Simulation summary

| formula | symmetry | case | method | result | measured |
|---|---|---|---|---|---|
| monoclinic scandium indium gallium nitride Sc3InGa2N6 | P2/m, no. 10 | - | DFT-PBEsol | average volume per atom 10.9 A^3/atom | - |
| stishovite (SiO2) | - | (110) facet, 14.8 Å thick layer | PBE+D3 | ionisation energy 7.75 eV | SiO2 (amorphous): ionisation energy = 9.4 eV |
| monoclinic chromium chloride CrCl3 | C2/m, no. 12 | nanosheet, layer count 1 | HSE03 | net magnetic moment μ 0.75 Bohr magnetons per atom | - |
| trigonal ordered Cd0.5Zn0.5Se | P3m1, no. 156 | (11-20) facet, 8.3 Å thick layer | PET-MAD-S 1.6 (machine-learned potential) | surface energy γ 0.31 J m-2 | - |
| rhombohedral In2CN | R-3m, no. 166 | (11-20) facet, 10.0 Å thick layer | DFT-PBE | surface energy γ 1.18 J m-2 | - |
| orthorhombic ordered Ta0.5Nb0.5Al3 | Cmmm, no. 65 | neutral Nb_{Ta} center, 32-atom simulation cell, -0.75% equibiaxial strain parallel to (010), a {001} plane of the underlying tetragonal lattice | DFT-PBE | density of states N(E) averaged over approximately EF ± 0.4 eV 0.159 states/eV per atom | - |
| high-temperature tetragonal NbPO5 | - | - | DFT-PBEsol | heat of formation -2.50 eV/atom | - |
| trigonal hafnium titanium nitride HfTi2N3 | P-3m1, no. 164 | - | MACE-MPA-0 (machine-learned potential) | average volume per atom 10.3 A^3/atom | - |
| orthorhombic intermetallic LaAu | Cmcm, no. 63 | (010) facet, 11.4 Å thick layer | DFT-PBE | E_vac − EF 1.92 eV | - |
| trigonal aluminum gallium phosphide Al5GaP6 | P31m, no. 157 | - | DFT-PBE | density ρ 2.587 g/cm3; mean distance to the closest neighbouring atom 2.382 angstrom; length of lattice vector a 6.732 angstrom; lattice constant c 6.386 angstrom; mean Ga–neighbor distance (4 nearest neighbors) 2.390 angstrom; mean Al–neighbor distance (4 nearest neighbors) 2.384 angstrom | - |
| Li | P-3m1 | Sc substituting for Li, 1 in 72 | DFT-PBEsol | ΔE_sub 1.07 eV | - |
| antifluorite Mg2Ge | Fm-3m, no. 225 | Sb_{Ge} center, 1/8 substitution | mBJ | calculated largest energy gap near the Fermi level 0.404 eV; calculated ε(lowest unoccupied) − ε(highest occupied) 0.000 eV | undoped Mg2Ge (cubic, Fm-3m): band gap = 0.55 eV |